Calculated properties

La4Sb3O4 in C2, no. 5, neutral V_La (site 3 of 3), 33-site supercell, all Δμ = 0 relative to the elemental phases by GGA-PBEsol → formation energy 6.35 eV
Mg4Bi3 in I-43d, no. 220, neutral V_Mg, supercell of 28 atoms, under bismuth-rich conditions by r²SCAN+SOC → formation energy 0.52 eV
AlSCl, neutral Al vacancy in a sheet, 36-atom cell by GGA-PBEsol (remark: doubtful) → ionization energy 7.78 eV
Li2CdSiTe4 in I-42m, no. 121 by HSE06 → density 4.533 g/cm³, mean distance to the nearest neighbour 2.614 Å, lattice constant a 6.214 Å, lattice constant c 12.61 Å, mean distance from Te to its 4 nearest neighbours 2.710 Å
copper zinc tin sulfide in I-42m, no. 121, Be_Zn, 1/4 substitution by TM (remark: doubtful: it includes the strain energy of another functional's geometry) → substitution energy -0.42 eV
Ga6P5As in P2, no. 3, neutral As_P (site 2 of 3), 24 atoms per supercell by r²SCAN → mean outward shift of the defect site's first shell of neighbours 0.057 Å, largest shift of a host atom 0.058 Å
Nb3WMo2 in Cmmm, (100) surface, 4.5 Å film by MACE-MPA-0 (machine-learned potential) (remark: doubtful: the cells may differ in a second way, such as a distortion that only some of them made, so their differences needn't come from the stated change) → surface energy 2.43 J/m2
InGa5Sb6 in R3, no. 146, As_Sb (site 4 of 4), 1/24 substitution by mBEEF (remark: doubtful: it includes the strain energy of another functional's geometry) → substitution energy -0.11 eV